Calculated properties

transition-state theory on ωB97M-V//r2SCAN+rVV10 run on a-SiO2 (4.1 OH/nm²), reaction O-H* + HfCp(NMe2)3 → O-Hf(C5H5)(NMe2)2* + HNMe2 (HfCp(NMe2)3 = (cyclopentadienyl)tris(dimethylamido)hafnium) at a full inhibitor layer of butyl(dimethylamino)dimethylsilane (bound by SiMe2(nBu)(NMe2) + H* → SiC6H15* + C2H7N; 2.1 per nm²), 1.45 nm² cell, gas at 10 Pa (remark: not checked against measurements; a spectator ligand has slipped on or left its metal; an unconfirmed saddle; one patch of a glass that a learned potential made; the separated products may be too high; the slab has a lower form; with estimated vibrations) finished: log10(net TOF / s⁻¹) at 150 °C, without competing reactions = -5.5, log10(net TOF / s⁻¹) at 250 °C, without competing reactions = -5.3, log10(net TOF / s⁻¹) at 350 °C, without competing reactions = -5.2